formula  space group  case  theory  D(E) averaged from about 0.4 eV below to about 0.4 eV above EF [states/eV per atom]
TaMo3  P4/mmm  neutral Mo vacancy (next to 4 Mo and 4 Ta), 32-atom cell  r²SCAN+D3(BJ)-ATM+SOC  0.599